Simulation summary

HISS gives a Cu atom occupying a Ru lattice site (Cu_Ru) (next to 1 Co, 4 Ru, 8 Si and 1 W) in tetragonal WRu3CoSi5 (P4mm, tetragonal) (1 out of 12) a mean density of states in a window of roughly ±0.4 eV centred on E_F of 0.299 states/eV per atom.

HSE06 hybrid DFT predicts that a slab model of the (10-10) surface of WRu5 (film thickness ca. 8 Å, Miller–Bravais indices {11-20} in the hexagonal parent, Ir substitution at the outermost Ru positions) has a calculated band gap of 0.00 eV.

HSE06+D3(BJ) predicts that Zr3NbTe8 (R-3m) has a calculated band gap of 0.00 eV.

MGGAC gives a (010) film of Hf3Pd2NiGaAl2 (about 12 Å thick ({10-10} on the underlying hexagonal axes)) a work function of 4.21 eV.